TmCr6GaGe5 (space group Pm) by r2SCAN → formation energy per atom -0.2 eV per atom
LaSbS3 (space group P21/c) by r2SCANh → average volume per atom 25 A^3/atom